DFT results

* tetragonal CuAl (P4/mmm): PBE+rVV10L wavenumber of the lowest-lying optical phonon at the Brillouin zone centre (negative if imaginary) 229.1 1/cm